First-principles data

Calculations on CaB2C2 (#140) with the study of doping limits (r2SCAN+rVV10, against HSE06's band edges) yield a p-type Fermi level limit above Ev of -0.24 eV and an n-type dopability limit below the conduction-band minimum (CBM) of -1.97 eV.